TaSi4C5 (No. 156) / r2SCAN+SOC / volume: 11.1 Å³ per atom
Na2MgSnSe4 (I-4), at 2 GPa / PBEsol / calculated band gap: 1.51 eV
MgPbSeS (No. 109) / r²SCAN / volume: 24.0 Å³ per atom
Mg3Y3CuSi2 (magnesium yttrium copper silicide) (No. 189) / r²SCAN / formation energy: -0.58 eV per atom
In4GeS3 (I4/mmm), +1% uniaxial strain along [100] / PBEsol / volume: 21.7 Å³ per atom
Be2Hg4Te5Se (Cm) / HSE06 / density: 7.307 g/cm³ / mean distance to the nearest neighbour: 2.509 Å / lattice constant a: 7.524 Å / lattice constant b: 13.10 Å / lattice constant c: 7.092 Å / β of the conventional cell: 90.47 °
BaSr4N2S2 (No. 12) / r2SCAN+SOC / hole mass (harmonic mean over directions): 1.908 m_e / energy of mixing from Sr5N2S2 and Ba5N2S2 in the C2/m structure: 6.323 meV/atom
intermetallic MgSr2Al7 (No. 115) / PBEsol / lowest optical phonon at the zone centre (negative if imaginary): 64.63 cm⁻¹ / resistivity from phonons at 300 K (in the basal plane): 13.92 μΩ cm / resistivity from phonons at 300 K (along c): 77.03 μΩ cm / electron-phonon coupling constant λ: 0.227 / electrons' mean free path at 300 K: 15.10 nm